Simulation summary

According to B2GP-PLYP-D3(BJ)//ωB97X-D3(BJ), the MnS + S⁺ + 2e⁻ channel in the electron ionization of gas-phase MnS2 (remark: not checked against measurements) has a thermochemical threshold energy at 0 K of 13.13 eV.
At the PBE0-D3(BJ)//ωB97X-D3(BJ) level, the gas-phase dissociative ionization e⁻ + IrCp(CO)(NH3) → IrCp(NH3) + CO⁺ + 2 e⁻ (remark: not checked against measurements) shows a thermochemical threshold energy at 0 K of 17.02 eV.